binary-encounter-Bethe (BEB) theory on G0W0 levels//ωB97X-D3(BJ) run on gaseous ZnMe(dmp), name: (3-dimethylaminopropyl)(methyl)zinc (remark: not checked against measurements) finished: total electron ionization cross section at 10 eV = 0.431 Å², total electron ionization cross section at 12 eV = 1.19 Å², total electron ionization cross section at 15 eV = 3.47 Å², total electron ionization cross section at 20 eV = 8.22 Å², total electron ionization cross section at 30 eV = 15.4 Å², total electron ionization cross section at 50 eV = 21.5 Å²
binary-encounter-Bethe (BEB) theory on Hartree-Fock orbitals with an ωB97M-V threshold run on gaseous Hf(OMe)4(NCMe), name: (acetonitrile)tetramethoxohafnium (remark: not checked against measurements) finished: total electron ionization cross section at 10 eV = 0.344 Å², total electron ionization cross section at 12 eV = 1.28 Å², total electron ionization cross section at 15 eV = 3.51 Å²
binary-encounter-Bethe (BEB) theory on G0W0 levels//ωB97X-D3(BJ) run on gaseous RuBr2(CO)2, name: dibromodicarbonylruthenium (remark: not checked against measurements) finished: total electron ionization cross section at 10 eV = 0.195 Å², total electron ionization cross section at 12 eV = 1.31 Å², total electron ionization cross section at 15 eV = 4.04 Å², total electron ionization cross section at 20 eV = 8.16 Å², total electron ionization cross section at 30 eV = 14.1 Å², total electron ionization cross section at 50 eV = 18.7 Å²
binary-encounter-Bethe (BEB) theory on G0W0 levels//ωB97X-D3(BJ) run on gaseous TiClBr2, name: dibromochlorotitanium (remark: not checked against measurements) finished: total electron ionization cross section at 10 eV = 0.0139 Å², total electron ionization cross section at 12 eV = 0.373 Å², total electron ionization cross section at 15 eV = 2.94 Å², total electron ionization cross section at 20 eV = 6.87 Å², total electron ionization cross section at 30 eV = 11.5 Å², total electron ionization cross section at 50 eV = 14.8 Å²
binary-encounter-Bethe (BEB) theory on G0W0 levels//ωB97X-D3(BJ) run on gaseous Rh(OAc)3, name: tris(acetato)rhodium (remark: not checked against measurements) finished: total electron ionization cross section at 10 eV = 0.0927 Å², total electron ionization cross section at 12 eV = 0.811 Å², total electron ionization cross section at 15 eV = 3.14 Å², total electron ionization cross section at 20 eV = 8.96 Å², total electron ionization cross section at 30 eV = 18.2 Å², total electron ionization cross section at 50 eV = 26.7 Å²
binary-encounter-Bethe (BEB) theory on G0W0 levels//ωB97X-D3(BJ) run on gaseous SbH2Ph, name: dihydrido(phenyl)antimony (remark: not checked against measurements) finished: total electron ionization cross section at 10 eV = 0.395 Å², total electron ionization cross section at 12 eV = 1.65 Å², total electron ionization cross section at 15 eV = 4.32 Å², total electron ionization cross section at 20 eV = 8.81 Å², total electron ionization cross section at 30 eV = 14.9 Å², total electron ionization cross section at 50 eV = 19.2 Å²
binary-encounter-Bethe (BEB) theory on Hartree-Fock orbitals with an ωB97M-V threshold run on gaseous Ta(SH), name: (sulfanyl)tantalum (remark: not checked against measurements; a ground state's spin is unsure) finished: total electron ionization cross section at 10 eV = 1.02 Å²
binary-encounter-Bethe (BEB) theory on G0W0 levels//ωB97X-D3(BJ) run on gaseous HNEt2, name: diethylamine (remark: not checked against measurements) finished: total electron ionization cross section at 10 eV = 0.151 Å², total electron ionization cross section at 12 eV = 0.441 Å², total electron ionization cross section at 15 eV = 1.70 Å², total electron ionization cross section at 20 eV = 4.91 Å², total electron ionization cross section at 30 eV = 9.76 Å², total electron ionization cross section at 50 eV = 13.7 Å²
binary-encounter-Bethe (BEB) theory on Hartree-Fock orbitals with an ωB97M-V threshold run on gaseous Te(NEt2)(OH), name: (diethylamido)(hydroxo)tellurium (remark: not checked against measurements) finished: total electron ionization cross section at 10 eV = 0.645 Å², total electron ionization cross section at 12 eV = 1.49 Å², total electron ionization cross section at 15 eV = 3.19 Å², total electron ionization cross section at 20 eV = 7.17 Å², total electron ionization cross section at 30 eV = 13.1 Å², total electron ionization cross section at 50 eV = 18.0 Å²
binary-encounter-Bethe (BEB) theory on G0W0 levels//ωB97X-D3(BJ) run on gaseous Pt(C2H4)(CO)3, name: tricarbonyl(ethylene)platinum (remark: not checked against measurements) finished: total electron ionization cross section at 10 eV = 0.551 Å², total electron ionization cross section at 12 eV = 1.56 Å², total electron ionization cross section at 15 eV = 3.38 Å², total electron ionization cross section at 20 eV = 7.45 Å², total electron ionization cross section at 30 eV = 14.1 Å², total electron ionization cross section at 50 eV = 19.8 Å²
binary-encounter-Bethe (BEB) theory on G0W0 levels//ωB97X-D3(BJ) run on gaseous SeMeBr, name: bromo(methyl)selenium (remark: not checked against measurements) finished: total electron ionization cross section at 10 eV = 0.316 Å², total electron ionization cross section at 12 eV = 1.07 Å², total electron ionization cross section at 15 eV = 2.90 Å², total electron ionization cross section at 20 eV = 5.84 Å², total electron ionization cross section at 30 eV = 9.52 Å², total electron ionization cross section at 50 eV = 11.9 Å²
binary-encounter-Bethe (BEB) theory on Hartree-Fock orbitals with an ωB97M-V threshold run on gaseous VCl3(OEt), name: trichloro(ethoxo)vanadium (remark: not checked against measurements; its ionization threshold is unsure) finished: total electron ionization cross section at 10 eV = 0.0597 Å², total electron ionization cross section at 12 eV = 0.208 Å²
binary-encounter-Bethe (BEB) theory on G0W0 levels//ωB97X-D3(BJ) run on gaseous SiH2(NCO), name: dihydrido(isocyanato)silicon (remark: not checked against measurements) finished: total electron ionization cross section at 10 eV = 0.130 Å², total electron ionization cross section at 12 eV = 0.397 Å², total electron ionization cross section at 15 eV = 1.20 Å², total electron ionization cross section at 20 eV = 2.99 Å², total electron ionization cross section at 30 eV = 5.74 Å², total electron ionization cross section at 50 eV = 8.02 Å²
binary-encounter-Bethe (BEB) theory on G0W0 levels//ωB97X-D3(BJ) run on gaseous Sc(NH2)(OEt)2, name: amidodiethoxoscandium (remark: not checked against measurements) finished: total electron ionization cross section at 10 eV = 0.143 Å², total electron ionization cross section at 12 eV = 1.14 Å², total electron ionization cross section at 15 eV = 3.39 Å², total electron ionization cross section at 20 eV = 8.24 Å², total electron ionization cross section at 30 eV = 15.2 Å², total electron ionization cross section at 50 eV = 21.1 Å²
binary-encounter-Bethe (BEB) theory on G0W0 levels//ωB97X-D3(BJ) run on gaseous SnCl2(py), name: dichloro(pyridine)tin (remark: not checked against measurements) finished: total electron ionization cross section at 10 eV = 0.275 Å², total electron ionization cross section at 12 eV = 1.69 Å², total electron ionization cross section at 15 eV = 5.09 Å², total electron ionization cross section at 20 eV = 10.6 Å², total electron ionization cross section at 30 eV = 18.2 Å², total electron ionization cross section at 50 eV = 23.8 Å²
binary-encounter-Bethe (BEB) theory on Hartree-Fock orbitals with an ωB97M-V threshold run on gaseous VEtCl3, name: trichloro(ethyl)vanadium (remark: not checked against measurements; its ionization threshold is unsure) finished: total electron ionization cross section at 10 eV = 0.0736 Å², total electron ionization cross section at 12 eV = 0.220 Å², total electron ionization cross section at 15 eV = 1.72 Å²
binary-encounter-Bethe (BEB) theory on G0W0 levels//ωB97X-D3(BJ) run on gaseous Te(SiMe3)Cl, name: chloro(trimethylsilyl)tellurium (remark: not checked against measurements) finished: total electron ionization cross section at 10 eV = 0.702 Å², total electron ionization cross section at 12 eV = 1.85 Å², total electron ionization cross section at 15 eV = 4.77 Å², total electron ionization cross section at 20 eV = 10.3 Å², total electron ionization cross section at 30 eV = 17.3 Å², total electron ionization cross section at 50 eV = 22.0 Å²
binary-encounter-Bethe (BEB) theory on G0W0 levels//ωB97X-D3(BJ) run on gaseous GeH(OMe), name: hydrido(methoxo)germanium (remark: not checked against measurements) finished: total electron ionization cross section at 10 eV = 0.125 Å², total electron ionization cross section at 12 eV = 0.697 Å², total electron ionization cross section at 15 eV = 1.77 Å², total electron ionization cross section at 20 eV = 3.80 Å², total electron ionization cross section at 30 eV = 6.56 Å², total electron ionization cross section at 50 eV = 8.62 Å²
binary-encounter-Bethe (BEB) theory on G0W0 levels//ωB97X-D3(BJ) run on gaseous SnMe3(dmp), name: (3-dimethylaminopropyl)trimethyltin (remark: not checked against measurements) finished: total electron ionization cross section at 10 eV = 0.401 Å², total electron ionization cross section at 12 eV = 1.69 Å², total electron ionization cross section at 15 eV = 5.06 Å², total electron ionization cross section at 20 eV = 12.5 Å², total electron ionization cross section at 30 eV = 22.8 Å², total electron ionization cross section at 50 eV = 30.6 Å²
binary-encounter-Bethe (BEB) theory on G0W0 levels//ωB97X-D3(BJ) run on gaseous Hf(NHMe)4, name: tetrakis(methylamido)hafnium (remark: not checked against measurements) finished: total electron ionization cross section at 10 eV = 0.987 Å², total electron ionization cross section at 12 eV = 2.50 Å², total electron ionization cross section at 15 eV = 5.59 Å², total electron ionization cross section at 20 eV = 12.0 Å², total electron ionization cross section at 30 eV = 20.7 Å², total electron ionization cross section at 50 eV = 27.7 Å²
binary-encounter-Bethe (BEB) theory on Hartree-Fock orbitals with an ωB97M-V threshold run on gaseous TiCl2(OtBu), name: (tert-butoxo)dichlorotitanium (remark: not checked against measurements) finished: total electron ionization cross section at 10 eV = 0.0951 Å², total electron ionization cross section at 12 eV = 0.217 Å², total electron ionization cross section at 15 eV = 1.85 Å², total electron ionization cross section at 20 eV = 6.44 Å²
binary-encounter-Bethe (BEB) theory on G0W0 levels//ωB97X-D3(BJ) run on gaseous PCl2(NiPr2), name: dichloro(diisopropylamino)phosphine (remark: not checked against measurements) finished: total electron ionization cross section at 10 eV = 0.174 Å², total electron ionization cross section at 12 eV = 0.955 Å², total electron ionization cross section at 15 eV = 4.04 Å², total electron ionization cross section at 20 eV = 10.9 Å², total electron ionization cross section at 30 eV = 20.8 Å², total electron ionization cross section at 50 eV = 28.6 Å²
binary-encounter-Bethe (BEB) theory on G0W0 levels//ωB97X-D3(BJ) run on gaseous CrO2(NMe2)2, name: bis(dimethylamido)dioxochromium (remark: not checked against measurements) finished: total electron ionization cross section at 10 eV = 0.304 Å², total electron ionization cross section at 12 eV = 0.958 Å², total electron ionization cross section at 15 eV = 2.97 Å², total electron ionization cross section at 20 eV = 7.83 Å², total electron ionization cross section at 30 eV = 15.2 Å², total electron ionization cross section at 50 eV = 21.7 Å²
binary-encounter-Bethe (BEB) theory on G0W0 levels//ωB97X-D3(BJ) run on gaseous RuCl2(CO)3, name: tricarbonyldichlororuthenium (remark: not checked against measurements) finished: total electron ionization cross section at 10 eV = 0.0274 Å², total electron ionization cross section at 12 eV = 0.962 Å², total electron ionization cross section at 15 eV = 3.40 Å², total electron ionization cross section at 20 eV = 7.38 Å², total electron ionization cross section at 30 eV = 13.9 Å², total electron ionization cross section at 50 eV = 19.5 Å²
binary-encounter-Bethe (BEB) theory on G0W0 levels//ωB97X-D3(BJ) run on gaseous InCl2(AsH3), name: (arsine)dichloroindium (remark: not checked against measurements) finished: total electron ionization cross section at 10 eV = 0.219 Å², total electron ionization cross section at 12 eV = 1.05 Å², total electron ionization cross section at 15 eV = 3.61 Å², total electron ionization cross section at 20 eV = 7.77 Å², total electron ionization cross section at 30 eV = 12.8 Å², total electron ionization cross section at 50 eV = 16.5 Å²
binary-encounter-Bethe (BEB) theory on G0W0 levels//ωB97X-D3(BJ) run on gaseous InH2(OMe), name: dihydrido(methoxo)indium (remark: not checked against measurements) finished: total electron ionization cross section at 10 eV = 0.0125 Å², total electron ionization cross section at 12 eV = 0.482 Å², total electron ionization cross section at 15 eV = 1.54 Å², total electron ionization cross section at 20 eV = 3.71 Å², total electron ionization cross section at 30 eV = 6.73 Å², total electron ionization cross section at 50 eV = 9.46 Å²
binary-encounter-Bethe (BEB) theory on G0W0 levels//ωB97X-D3(BJ) run on gaseous Ga(SiH3)3, name: tris(silyl)gallium (remark: not checked against measurements) finished: total electron ionization cross section at 10 eV = 0.301 Å², total electron ionization cross section at 12 eV = 1.16 Å², total electron ionization cross section at 15 eV = 4.01 Å², total electron ionization cross section at 20 eV = 8.74 Å², total electron ionization cross section at 30 eV = 14.5 Å², total electron ionization cross section at 50 eV = 17.9 Å²
binary-encounter-Bethe (BEB) theory on G0W0 levels//ωB97X-D3(BJ) run on gaseous SeH(NHtBu), name: (tert-butylamido)hydridoselenium (remark: not checked against measurements) finished: total electron ionization cross section at 10 eV = 0.332 Å², total electron ionization cross section at 12 eV = 1.11 Å², total electron ionization cross section at 15 eV = 3.18 Å², total electron ionization cross section at 20 eV = 7.52 Å², total electron ionization cross section at 30 eV = 13.6 Å², total electron ionization cross section at 50 eV = 18.3 Å²
binary-encounter-Bethe (BEB) theory on G0W0 levels//ωB97X-D3(BJ) run on gaseous AlMe2(SH), name: dimethyl(sulfanyl)aluminium (remark: not checked against measurements) finished: total electron ionization cross section at 10 eV = 0.0124 Å², total electron ionization cross section at 12 eV = 0.781 Å², total electron ionization cross section at 15 eV = 2.53 Å², total electron ionization cross section at 20 eV = 6.11 Å², total electron ionization cross section at 30 eV = 10.7 Å², total electron ionization cross section at 50 eV = 13.7 Å²
binary-encounter-Bethe (BEB) theory on G0W0 levels//ωB97X-D3(BJ) run on gaseous In(allyl)Me2, name: (allyl)dimethylindium (remark: not checked against measurements) finished: total electron ionization cross section at 10 eV = 0.498 Å², total electron ionization cross section at 12 eV = 1.40 Å², total electron ionization cross section at 15 eV = 3.53 Å², total electron ionization cross section at 20 eV = 7.87 Å², total electron ionization cross section at 30 eV = 14.0 Å², total electron ionization cross section at 50 eV = 18.8 Å²
binary-encounter-Bethe (BEB) theory on G0W0 levels//ωB97X-D3(BJ) run on gaseous SbMe, name: methylantimony (remark: not checked against measurements) finished: total electron ionization cross section at 10 eV = 0.629 Å², total electron ionization cross section at 12 eV = 1.58 Å², total electron ionization cross section at 15 eV = 2.85 Å², total electron ionization cross section at 20 eV = 4.97 Å², total electron ionization cross section at 30 eV = 7.38 Å², total electron ionization cross section at 50 eV = 8.65 Å²
binary-encounter-Bethe (BEB) theory on Hartree-Fock orbitals with an ωB97M-V threshold run on gaseous Ag(O2CH), name: (formato)silver (remark: not checked against measurements) finished: total electron ionization cross section at 10 eV = 0.0201 Å², total electron ionization cross section at 12 eV = 0.277 Å², total electron ionization cross section at 15 eV = 0.969 Å²